triclinic As2SnTeSe4 in P1, no. 1; r2SCAN; hole effective mass (harmonic mean over directions): 0.700 m_0
orthorhombic Ru5RhAl6 in Cmmm, no. 65; PET-OMat-S (machine-learned potential); V/N: 13.5 Å^3/atom
FrCsNaSb in P-3m1; PBEsol; bulk modulus: 11 GPa
triclinic C4H8N2O2Se in P-1, no. 2, under uniaxial strain of -3% in the [010] direction; HSE06+D3; unit-cell edge length a: 6.009 Å; unit-cell edge length b: 6.919 Å; c: 8.643 Å; density: 1.947 g/cm^3; average distance from each atom to its closest neighbor: 1.168 Å; smallest first-neighbour distance of selenium: 1.889 Å